crystal, symmetry, functional, density of states at the Fermi level with spin-orbit coupling [per eV per atom]
BiY5, Cmmm, r2SCAN, 0.82
Ni3AuGe6, R-3m, r2SCAN, 0.32
Tb2Ni2Sn, P4/mbm, r2SCAN, 0.55
IrCoYGe2, I-4m2, r2SCAN, 0.46